the aqueous cleavage of the Si-Si bond of Si(SiH3)2F-SiH3 (a cluster model of silicon) by NH2O⁻ (3 further explicit waters, etchant at 1 mol/L, an alternative to the lowest path found, associative path) was studied in PBE0-D3(BJ)/SMD//B3LYP-D4 (remark: this method missed its lab check; rough, as a constrained structure stands in for a saddle), where its Gibbs free energy barrier at 25 °C (largest rise from the reactants or any preceding minimum) equals 83.2 kJ mol⁻¹.

the wet-etch step cleaving the Ge-H bond of GeH(SiH3)2-H (SiGe cluster model) with HF2⁻ and NH4⁺ in water (3 extra explicit H2O, [preassociated etchant] = 1 M, direct route, no adduct) was studied in ωB97M-V/SMD//B3LYP-D4 (remark: this method missed its lab check; ωB97M-V's barriers for Ge and SiGe are far above those from measured etch rates), where its Gibbs free energy barrier at 25 °C (largest rise from the reactants or any preceding minimum) equals 132.9 kJ mol⁻¹ and its log10 of the per-bond transition state theory rate in s⁻¹ at 25 °C with 1 M preformed etchant complex equals -10.5.

Within ωB97M-V/SMD//B3LYP-D4, HBr-induced splitting of Cd(OH)(H2O)2-SeH (CdSe model cluster) at its Cd–Se bond under aqueous conditions (3 extra explicit H2O, [preassociated etchant] = 1 M, via initial coordination of the entering group to the metal) (remark: this method missed its lab check; the metal has fewer neighbors than in many solids, so may react far more easily than its film; the metal may hold too few waters; ωB97M-V's barriers on metals are below measured ones) is found to have a Gibbs free energy barrier at 25 °C (largest rise from the reactants or any preceding minimum) of 48.5 kJ mol⁻¹ and a log10 of the per-bond transition state theory rate in s⁻¹ at 25 °C with 1 M preformed etchant complex of 4.3.

the reaction of H3PO4 with the zirconium silicate model compound Zr(OH)3-OSi(OH)3 to break the Zr–O bond under aqueous conditions (extra explicit H2O: 3, etchant: 1 mol/L, path: alternative to lowest found, mechanism: metal binds incoming group first) was studied in PBE0-D3(BJ)/SMD//B3LYP-D4 (remark: this method missed its lab check; the metal has fewer neighbors than in many solids, so may react far more easily than its film; the metal may hold too few waters; ωB97M-V's barriers on metals are below measured ones; forms with a further bridge, which can be much lower, were left out), where its Gibbs free energy barrier at 25 °C (largest rise from the reactants or any preceding minimum) equals 55.0 kJ mol⁻¹.

the aqueous cleavage of the Ge-O bond of Ge(OH)3-OSiH3 (a cluster model of SiGe's oxide) by F⁻ (6 further explicit waters, etchant at 1 mol/L, associative path) was studied in PBE0-D3(BJ)/SMD//B3LYP-D4 (remark: this method missed its lab check), where its Gibbs free energy barrier at 25 °C (largest rise from the reactants or any preceding minimum) equals 51.8 kJ mol⁻¹ and its lg(k/s⁻¹) per bond from Eyring theory at 25 °C and c(etchant) = 1 mol/L equals 3.7.

the aqueous scission of the silicon–oxygen bond in Si(OSiH3)(OH)2-OSiH3 (a molecular model for SiO2) by H3PO4 in the presence of H3O⁺ (3 additional explicit water molecules, 1 M preassociated etchant, alternative associative pathway, not the lowest path found) was studied in r2SCAN-D4/SMD//B3LYP-D4 (remark: this method missed its lab check), where its Gibbs free energy barrier at 25 °C (largest rise from the reactants or any preceding minimum) equals 76.8 kJ mol⁻¹.

the aqueous cleavage of the Si-O bond of Si(OH)3-OB(OH)3⁻ (a cluster model of borosilicate glass) by two HF (3 additional explicit water molecules, 1 M preassociated etchant, alternative associative pathway, not the lowest path found) was studied in ωB97M-V/C-PCM//B3LYP-D4 (remark: this method missed its lab check), where its Gibbs free energy barrier at 25 °C (largest rise from the reactants or any preceding minimum) equals 59.7 kJ mol⁻¹.

the aqueous oxidation of the Ge-Si bond of Ge(SiH3)F2-SiH3 (a cluster model of SiGe) by HO2⁻ (3 further explicit waters, etchant at 1 mol/L, a third alternative to the lowest path found, multistep oxidation) was studied in LC-ωPBE-D3(BJ)/SMD//B3LYP-D4 (remark: this method missed its lab check; rough, as a constrained structure stands in for a saddle; ωB97M-V's barriers for Ge and SiGe are far above those from measured etch rates), where its Gibbs free energy barrier at 25 °C (largest rise from the reactants or any preceding minimum) equals 78.9 kJ mol⁻¹.

the aqueous oxidation of the Si-Si bond of SiH(SiH3)2-SiH3 (a cluster model of silicon) by H2O2 with H3O⁺ (3 further explicit waters, etchant at 1 mol/L, its parts already together, one-step oxidation) was studied in LC-ωPBE-D3(BJ)/SMD//B3LYP-D4 (remark: this method missed its lab check), where its Gibbs free energy barrier at 25 °C (largest rise from the reactants or any preceding minimum) equals 148.8 kJ mol⁻¹ and its log10 of the per-bond transition state theory rate in s⁻¹ at 25 °C with 1 M preformed etchant complex equals -13.3.

the aqueous cleavage of the Si-B bond of SiH2(OH)-BH3⁻ (a cluster model of boron-doped silicon) by water (helped by H3PO4) (3 extra explicit H2O, [etchant] = 1 M, direct route, no adduct) was studied in ωB97M-V/C-PCM//B3LYP-D4 (remark: this method missed its lab check), where its Gibbs free energy barrier at 25 °C (largest rise from the reactants or any preceding minimum) equals 72.8 kJ mol⁻¹ and its lg(k/s⁻¹) per bond from Eyring theory at 25 °C and c(etchant) = 1 mol/L equals 0.0.

the aqueous oxidation of the Si-Si bond of Si(NH2)3-SiH3 (a cluster model of silicon-rich nitride) by HO2⁻ (3 more waters included explicitly, 1 mol dm⁻³ etchant, oxidation proceeds stepwise) was studied in PBE0-D3(BJ)/SMD//B3LYP-D4 (remark: this method missed its lab check), where its Gibbs free energy barrier at 25 °C (largest rise from the reactants or any preceding minimum) equals 41.3 kJ mol⁻¹ and its lg(k/s⁻¹) per bond from Eyring theory at 25 °C and c(etchant) = 1 mol/L equals 5.6.

HO2⁻ cleavage of the Si–N bond in Si(NH2)(OH)2–NHSiH3 (Si3N4 cluster model) in aqueous solution, without O–O bond scission (1 M etchant, 3 more waters treated explicitly, associative channel) was studied in PBE0-D3(BJ)/SMD//B3LYP-D4 (remark: this method missed its lab check; a deeper minimum may come first, from which it would be higher; ωB97M-V's Si-N barriers are far below those from measured etch rates), where its Gibbs free energy barrier at 25 °C (largest rise from the reactants or any preceding minimum) equals 41.3 kJ mol⁻¹ and its lg(k/s⁻¹) per bond from Eyring theory at 25 °C and c(etchant) = 1 mol/L equals 5.6.

Within LC-ωPBE-D3(BJ)/SMD//B3LYP-D4, the cleavage of the Si-N bond in SiH(OH)2-NHSiH3 (Si3N4 cluster model) by aqueous F⁻ in the presence of NH4⁺ (associative reaction path, 1 M etchant as a preformed complex, 3 added explicit waters) (remark: this method missed its lab check; ωB97M-V's Si-N barriers are far below those from measured etch rates) is found to have a Gibbs free energy barrier at 25 °C (largest rise from the reactants or any preceding minimum) of 58.3 kJ mol⁻¹ and a log10 of the per-bond transition state theory rate in s⁻¹ at 25 °C with 1 M preformed etchant complex of 2.6.

the H2O2-induced oxidation in water of the Ga–As linkage in a Ga(OH)2(H2O)–AsH2 cluster representing GaAs (concerted oxidation pathway, an alternative to the lowest one located, 6 additional explicit waters, etchant concentration 1 mol/L) was studied in LC-ωPBE-D3(BJ)/SMD//B3LYP-D4 (remark: this method missed its lab check; a closed shell was kept, though an open one is lower; the metal has fewer neighbors than in many solids, so may react far more easily than its film; the metal may hold too few waters; ωB97M-V's barriers on metals are below measured ones), where its Gibbs free energy barrier at 25 °C (largest rise from the reactants or any preceding minimum) equals 163.5 kJ mol⁻¹.

Within ωB97M-V/C-PCM//B3LYP-D4, HO2⁻ cleavage of the Si–N bond in Si(NH2)(OH)2–NH2 (Si3N4 cluster model) in aqueous solution, without O–O bond scission (microsolvated by 3 extra waters, 1 mol/L etchant, associative route, not the most favorable path found) (remark: this method missed its lab check; ωB97M-V's Si-N barriers are far below those from measured etch rates) is found to have a Gibbs free energy barrier at 25 °C (largest rise from the reactants or any preceding minimum) of 48.1 kJ mol⁻¹.

the scission of the Si-N bond of SiF3-N(SiH3)2 (a Si3N4 model cluster) by HF2⁻ in aqueous solution (microsolvated by 6 extra waters, 1 mol/L etchant, associative route, not the most favorable path found) was studied in LC-ωPBE-D3(BJ)/SMD//B3LYP-D4 (remark: this method missed its lab check; rough, as a constrained structure stands in for a saddle; ωB97M-V's Si-N barriers are far below those from measured etch rates), where its Gibbs free energy barrier at 25 °C (largest rise from the reactants or any preceding minimum) equals 39.0 kJ mol⁻¹.

Within PBE0-D3(BJ)/SMD//B3LYP-D4, the aqueous oxidation of the Al-As bond of AlCl2(H2O)-AsH2 (a cluster model of AlAs) by H2O2 (3 further explicit waters, etchant at 1 mol/L, multistep oxidation) (remark: this method missed its lab check; B3LYP-D4 and ωB97M-V disagree, so the saddle may be misplaced; the metal has fewer neighbors than in many solids, so may react far more easily than its film; the metal may hold too few waters; ωB97M-V's barriers on metals are below measured ones) is found to have a Gibbs free energy barrier at 25 °C (largest rise from the reactants or any preceding minimum) of 70.4 kJ mol⁻¹ and a lg(k/s⁻¹) per bond from Eyring theory at 25 °C and c(etchant) = 1 mol/L of 0.5.

the aqueous cleavage of the Si-N bond of Si(OH)3-NHSi(OH)3 (a cluster model of silicon nitride) by OH⁻ with N(CH3)4⁺ (3 further explicit waters, etchant at 1 mol/L, its parts already together, associative path) was studied in ωB97M-V/C-PCM//B3LYP-D4 (remark: this method missed its lab check; ωB97M-V's Si-N barriers are far below those from measured etch rates), where its Gibbs free energy barrier at 25 °C (largest rise from the reactants or any preceding minimum) equals 54.7 kJ mol⁻¹ and its log10 of the per-bond transition state theory rate in s⁻¹ at 25 °C with 1 M preformed etchant complex equals 3.2.

Within r2SCAN-D4/SMD//B3LYP-D4, the Sc-O bond scission of Sc(OH)2(H2O)-OSi(OH)3 by water in aqueous solution, as a cluster model of Sc silicate (extra explicit H2O: 3, medium: pure water, reaction: hydrolysis) (remark: this method missed its lab check; the metal has fewer neighbors than in many solids, so may react far more easily than its film; the metal may hold too few waters; ωB97M-V's barriers on metals are below measured ones; forms with a further bridge, which can be much lower, were left out) is found to have a Gibbs free energy barrier at 25 °C (largest rise from the reactants or any preceding minimum) of 47.3 kJ mol⁻¹ and a log10 of the reaction rate per bond in 1/s from the Eyring equation for pure water at 25 °C of 4.5.

the breaking of the silicon-silicon bond in SiH2F-SiH3 (a molecular model of silicon) by the NH2O⁻ ion in water (1 M etchant, 3 more waters treated explicitly, associative channel) was studied in r2SCAN-D4/SMD//B3LYP-D4 (remark: this method missed its lab check; rough, as its top isn't a saddle), where its ΔG‡ at 25 °C (maximum rise in G from the reactants or any prior on- or off-path minimum) equals 70.5 kJ mol⁻¹ and its lg(k/s⁻¹) per bond from Eyring theory at 25 °C and c(etchant) = 1 mol/L equals 0.4.

Within ωB97M-V/C-PCM//B3LYP-D4, the reaction of Si(NHSiH3)2(NH2)-NHSiH3 (Si3N4 cluster model) with two HF in water to break the Si–N bond (associative reaction path, 1 M etchant as a preformed complex, 3 added explicit waters) (remark: this method missed its lab check; ωB97M-V's Si-N barriers are far below those from measured etch rates) is found to have a Gibbs free energy barrier at 25 °C (largest rise from the reactants or any preceding minimum) of 34.9 kJ mol⁻¹ and a log10 of the per-bond transition state theory rate in s⁻¹ at 25 °C with 1 M preformed etchant complex of 6.7.

Within PBE0-D3(BJ)/SMD//B3LYP-D4, the aqueous cleavage of the Si-Si bond of SiH(OH)-Si on an edge of a ten-atom cage cut from silicon and capped with H, as on a (100) face (a cluster model of silicon) by HF with H3O⁺ (3 further explicit waters, etchant at 1 mol/L, its parts already together, an alternative to the lowest path found, associative path) (remark: this method missed its lab check) is found to have a Gibbs free energy barrier at 25 °C (largest rise from the reactants or any preceding minimum) of 107.9 kJ mol⁻¹.

water-induced Si–O bond scission in aqueous SiF3-OSi(OH)3 (a molecular model of SiO2) (microsolvated with 1 extra H2O, in neat H2O, associative (via adduct)) was studied in PBE0-D3(BJ)/SMD//B3LYP-D4 (remark: this method missed its lab check; the vibrations don't confirm a saddle), where its Gibbs free energy barrier at 25 °C (largest rise from the reactants or any preceding minimum) equals 49.9 kJ mol⁻¹ and its log10 of the reaction rate per bond in 1/s from the Eyring equation for pure water at 25 °C equals 4.0.

the aqueous cleavage of the Si-C bond of SiH-CH2 at a corner of the cage Si4(CH2)6, whose other corners bear H (a cluster model of SiC) by HF2⁻ (3 further explicit waters, etchant at 1 mol/L, direct path with no adduct) was studied in ωB97M-V/SMD//B3LYP-D4 (remark: this method missed its lab check), where its Gibbs free energy barrier at 25 °C (largest rise from the reactants or any preceding minimum) equals 161.2 kJ mol⁻¹, its lg(k/s⁻¹) per bond from Eyring theory at 25 °C and c(etchant) = 1 mol/L equals -15.4 and its base-10 logarithm of the second-order rate constant per bond in L/(mol·s) from the Eyring equation at 25 °C and infinite dilution equals -15.4.

Within ωB97M-V/C-PCM//B3LYP-D4, the aqueous cleavage of the Si-O bond of Si(OH)2-O in the ring Si(OH)2O(SiH2O)4 (a cluster model of SiO2) by F⁻ with NH4⁺ (associative reaction path, 1 M etchant as a preformed complex, 3 added explicit waters) (remark: this method missed its lab check) is found to have a Gibbs free energy barrier at 25 °C (largest rise from the reactants or any preceding minimum) of 55.8 kJ mol⁻¹ and a log10 of the per-bond transition state theory rate in s⁻¹ at 25 °C with 1 M preformed etchant complex of 3.0.

H3PO4-induced splitting of Si(OSiH3)(OH)2-OSiH3 (SiO2 model cluster) at its Si–O bond under aqueous conditions (1 M etchant, 6 more waters treated explicitly, associative channel) was studied in ωB97M-V/C-PCM//B3LYP-D4 (remark: this method missed its lab check), where its Gibbs free energy barrier at 25 °C (largest rise from the reactants or any preceding minimum) equals 80.5 kJ mol⁻¹ and its lg(k/s⁻¹) per bond from Eyring theory at 25 °C and c(etchant) = 1 mol/L equals -1.3.

HF-induced splitting of MoO2(OH)-OMoO2OH (MoO3 model cluster) at its Mo–O bond under aqueous conditions (1 M etchant, 6 more waters treated explicitly, bond from the metal to the incoming group forms first) was studied in ωB97M-V/C-PCM//B3LYP-D4 (remark: this method missed its lab check; the metal has fewer neighbors than in many solids, so may react far more easily than its film; the metal may hold too few waters; ωB97M-V's barriers on metals are below measured ones; forms with a further bridge, which can be much lower, were left out), where its Gibbs free energy barrier at 25 °C (largest rise from the reactants or any preceding minimum) equals 62.8 kJ mol⁻¹ and its lg(k/s⁻¹) per bond from Eyring theory at 25 °C and c(etchant) = 1 mol/L equals 1.8.

Within LC-ωPBE-D3(BJ)/SMD//B3LYP-D4, HF-induced splitting of SiH2(GeH3)-GeH3 (SiGe model cluster) at its Si–Ge bond under aqueous conditions (1 M etchant, 2 more waters treated explicitly, associative channel) (remark: this method missed its lab check; ωB97M-V's barriers for Ge and SiGe are far above those from measured etch rates) is found to have a Gibbs free energy barrier at 25 °C (largest rise from the reactants or any preceding minimum) of 118.9 kJ mol⁻¹ and a lg(k/s⁻¹) per bond from Eyring theory at 25 °C and c(etchant) = 1 mol/L of -8.0.

Within LC-ωPBE-D3(BJ)/SMD//B3LYP-D4, the aqueous cleavage of the Si-O bond of Si(OH)F2-OSi(OH)3 (a cluster model of SiO2) by HO2⁻ (keeping its O-O bond) (3 further explicit waters, etchant at 1 mol/L, an alternative to the lowest path found, associative path) (remark: this method missed its lab check) is found to have a Gibbs free energy barrier at 25 °C (largest rise from the reactants or any preceding minimum) of 88.5 kJ mol⁻¹.

silicon–hydrogen bond cleavage by the HF2⁻ ion in water for silicon modeled as a Si(SiH3)3-H cluster (1 M etchant, 6 more waters treated explicitly, associative channel) was studied in ωB97M-V/C-PCM//B3LYP-D4 (remark: this method missed its lab check), where its Gibbs free energy barrier at 25 °C (largest rise from the reactants or any preceding minimum) equals 116.3 kJ mol⁻¹ and its lg(k/s⁻¹) per bond from Eyring theory at 25 °C and c(etchant) = 1 mol/L equals -7.6.

Within ωB97M-V/C-PCM//B3LYP-D4, Si–O bond cleavage in Si(OH)2F-OSi(OH)3 (a cluster model of SiO2) by F⁻ in aqueous solution (1 M etchant, 2 more waters treated explicitly, associative channel) (remark: this method missed its lab check) is found to have a Gibbs free energy barrier at 25 °C (largest rise from the reactants or any preceding minimum) of 61.4 kJ mol⁻¹ and a lg(k/s⁻¹) per bond from Eyring theory at 25 °C and c(etchant) = 1 mol/L of 2.0.

the Si(C6H5)(OH)2-OSiH3 cluster (modelling a low-k film or a silane monolayer) undergoing H3O⁺-assisted hydrolysis of its Si-O bond in water (microsolvated by 3 extra waters, 1 mol/L etchant, direct reaction without forming an adduct, not the most favorable path found) was studied in ωB97M-V/SMD//B3LYP-D4 (remark: this method missed its lab check; probably too high, as the hydronium must stay beside the bond), where its Gibbs free energy barrier at 25 °C (largest rise from the reactants or any preceding minimum) equals 90.3 kJ mol⁻¹.